| Formula | Symmetry | System | Method | Remark | Result |
|---|---|---|---|---|---|
| hafnium nickel aluminum antimonide Hf2Ni2AlSb | Fdd2, No. 43 | Nb incorporated on the Hf sublattice (NbHf), 1 in every 8 substituted | LDA | doubtful: it includes the strain energy of another functional's geometry | substitution energy 1.21 eV |
| CSi13 | Imm2, No. 44 | neutral missing Si atom (VSi) (site 4 of 7), 28-atom supercell, C-rich conditions | r2SCAN+rVV10 | - | formation energy 3.56 eV |
| magnesium chromium manganese sulfide Mg2CrMn3S8 | R-3m, No. 166 | neutral missing S atom (VS) (next to 1 Cr, 1 Mg and 2 Mn), supercell of 28 atoms | PBEsol | - | mean outward shift of the defect site's first shell of neighbours -0.099 Å; largest shift of a host atom 0.573 Å |
| Bi4Sb2Se9 | C2/m, No. 12 | - | rev-vdW-DF2 | - | energy of mixing from Bi2Se3 and Sb2Se3 in the P-3m1 structure -1.317 meV/atom |
| hafnium niobium nickel silicide HfNbNiSi2 | C2/m, No. 12 | (0 1 0)-oriented surface, t_film = 7.6 Å | r2SCAN | - | surface energy 2.52 J/m2 |
| intermetallic Y6MnSn2 (10-10) surface | P-62m, No. 189 | t_film = 20.9 Å | HSE06 | - | density of states within about 0.2 eV of the Fermi level 0.458 states/eV per atom; spin polarisation near the Fermi level -70.02 %; largest spin moment on one atom 4.385 μB |
| KTlCl4 | I41/a | (001) surface, 7.5 Å film | PBEsol+D3(BJ) | - | calculated band gap 2.70 eV |
| cubic elpasolite Cl6Cs2InK (1 1 0) surface | - | t_film = 15.4 Å | optB86b-vdW | doubtful: it includes the strain energy of another functional's geometry | surface energy 0.26 J/m2 |
| ordered PbSe0.5Te0.5 (1 0 0) surface | Pmmn, No. 59 | t_film = 13.3 Å | HSE06 | doubtful | surface energy 0.21 J/m2 |
| cadmium tin oxide CdSn5O6 | Pm, No. 6 | sheet, 2-layer | r2SCAN+D3(BJ) | doubtful | electron affinity 3.36 eV |
| D019 Fe3Ga | P63/mmc | (10-10) surface, 8.8 Å film | r2SCAN | doubtful: it includes the strain energy of another functional's geometry | surface energy 1.79 J/m2 |
| KH2MnPO5 | Pmn21 | - | r2SCAN | not the ground state | formation energy -2.03 eV/atom |